| compound | space group | theory | bulk modulus K [GPa] |
|---|---|---|---|
| Dy4Se3 | No. 166 | r2SCAN+rVV10 | 76 |
| Hf15ReO32 | No. 1 | r²SCAN | 213 |
| Pt4Si | Cmmm | r²SCAN | 238 |
| Cu2CdGeSe4 | Pmn21 | r2SCAN+rVV10 | 66 |
| ErRhIn | No. 189 | LDA | 124 |
| Zn2GeSiSb4 | No. 82 | r²SCAN | 55 |
| Y2MoTe3O12 | No. 62 | r2SCAN+rVV10 | 66 |
| LiAlSe2 | Pna21 | r2SCAN+rVV10 | 42 |
| UWC2 | No. 62 | r²SCAN | 254 |
| BaLaSn | No. 139 | r²SCAN | 30 |
| La7CuBr12 | No. 148 | r2SCAN+rVV10 | 21 |
| alpha-SrCN2 | Pnma | r2SCAN+rVV10 | 58 |
| ZrCoCu | No. 74 | r²SCAN | 147 |
| Pt2Cu | C2/m | r²SCAN | 236 |
| Ti47CrIn16 | No. 8 | r²SCAN | 101 |
| Mg4Hg11VS16 | No. 42 | r2SCAN+rVV10 | 59 |